According to r2SCAN, Nb3P in I-42m (at 10 GPa) (remark: doubtful: the average over energy may be far from the value at the Fermi level itself, and can even change the other way) has a density of states N(E) averaged over approximately E_F ± 0.4 eV of 0.761 states/eV per atom.